At the hybrid DFT (HSE06) level, wurtzite GaN with Sc on 25% of the cation sites, with the dopants filling whole columns along c (stress-free, Ga36Sc12N48 cell, single domain) (remark: not checked against measurements) shows an e33 of 1.35 C/m2, an e31 of -0.47 C/m2, an e15 of -0.27 C/m2 and an e31,f of -1.01 C/m2.